DFT results

Calculations on a (010)-oriented surface of AgSr5O6 [C2/m] (10.5 Å slab) with GGA-PBEsol yield an E_vac − EF of 2.5 eV.

With r2SCAN+D3(BJ)-ATM, we obtain for a (110)-oriented surface of LaMg4Ba3 [P4/mmm] (8.8 Å slab) an E_vac − EF of 2.7 eV.